Simulation summary

## Sr2GaTaO6 [I4/m]
MPB, on r2SCAN with the gap of HSE06 results
shortest anomalous-dispersion wavelength λ_min of a waveguide: 575 nm

## YSb3Se6 [P2_1/m]
MPB, on r2SCAN+rVV10 with the gap of HSE06 results
remark: the shortest wavelength that was tried
shortest anomalous-dispersion wavelength λ_min of a waveguide: 1349 nm

## NASICON-type NaTi2(AsO4)3
MPB, on r2SCAN with the gap of HSE06 results
shortest anomalous-dispersion wavelength λ_min of a waveguide: 769 nm

## Pb2TiO(AsO4)2 [C2/c]
MPB, on r2SCAN with the gap of HSE06 results
shortest anomalous-dispersion wavelength λ_min of a waveguide: 716 nm

## tetragonal NaTaO3
MPB, on r2SCAN with the gap of HSE06 results
shortest anomalous-dispersion wavelength λ_min of a waveguide: 691 nm

## Al2GeTe [I-42d]
MPB, on r2SCAN with the gap of HSE06 results
remark: the shortest wavelength that was tried
shortest anomalous-dispersion wavelength λ_min of a waveguide: 842 nm

## BaCu2SnS4 [P3_121]
MPB, on r2SCAN+rVV10 with the gap of HSE06 results
shortest anomalous-dispersion wavelength λ_min of a waveguide: 1071 nm

## Ca3Zr2O7 [Cmcm]
MPB, on r2SCAN with the gap of HSE06 results
shortest anomalous-dispersion wavelength λ_min of a waveguide: 615 nm

## Tl2CdSnTe4 [I-42m]
MPB, on r2SCAN with the gap of HSE06 results
remark: the shortest wavelength that was tried
shortest anomalous-dispersion wavelength λ_min of a waveguide: 1382 nm

## RuGa2 [Fddd]
MPB, on r2SCAN+rVV10 with the gap of HSE06 results
remark: the shortest wavelength that was tried
shortest anomalous-dispersion wavelength λ_min of a waveguide: 2326 nm

## YTiNbO6 [P2_1/c]
MPB, on r2SCAN with the gap of HSE06 results
shortest anomalous-dispersion wavelength λ_min of a waveguide: 590 nm

## Ti3GeO8 [C222], gap: own
MPB, on r2SCAN results
shortest anomalous-dispersion wavelength λ_min of a waveguide: 788 nm

## CuMg2InSe4 [Pmn21], gap: HSE06
MPB, on r2SCAN with the gap of HSE06 results
shortest anomalous-dispersion wavelength λ_min of a waveguide: 1011 nm

## KTaO3 [Pm-3m]
MPB, on r2SCAN with the gap of HSE06 results
shortest anomalous-dispersion wavelength λ_min of a waveguide: 693 nm

## thortveitite-type Sc2Ge2O7
MPB, on r2SCAN with the gap of HSE06 results
shortest anomalous-dispersion wavelength λ_min of a waveguide: 609 nm

## TlNbB2O6 [Pna2_1], gap: own
MPB, on r2SCAN results
shortest anomalous-dispersion wavelength λ_min of a waveguide: 783 nm

## Bi2MoO6 [Pca2_1], gap: G0W0
MPB, on r2SCAN with the gap of G0W0 from r2SCAN results
shortest anomalous-dispersion wavelength λ_min of a waveguide: 623 nm

## In4SnS8 [R3m]
MPB, on r2SCAN+rVV10 with the gap of HSE06 results
remark: the shortest wavelength that was tried
shortest anomalous-dispersion wavelength λ_min of a waveguide: 1036 nm

## willemite-type Zn2GeO4, gap: G0W0
MPB, on r2SCAN with the gap of G0W0 from r2SCAN results
shortest anomalous-dispersion wavelength λ_min of a waveguide: 685 nm

## PbInIO6 [P312], gap: HSE06
MPB, on r2SCAN with the gap of HSE06 results
shortest anomalous-dispersion wavelength λ_min of a waveguide: 759 nm

## SrCaGe [Pnma]
MPB, on r2SCAN with the gap of HSE06 results
remark: the shortest wavelength that was tried
shortest anomalous-dispersion wavelength λ_min of a waveguide: 1592 nm

## KCdGeAs2 [P-1]
MPB, on r2SCAN+rVV10 with the gap of HSE06 results
remark: the shortest wavelength that was tried
shortest anomalous-dispersion wavelength λ_min of a waveguide: 1039 nm

## Ruddlesden–Popper Sr3Ti2O7
MPB, on r2SCAN with the gap of HSE06 results
shortest anomalous-dispersion wavelength λ_min of a waveguide: 683 nm

## Ca2ScSbO6 [P2_1/c]
MPB, on r2SCAN with the gap of HSE06 results
shortest anomalous-dispersion wavelength λ_min of a waveguide: 578 nm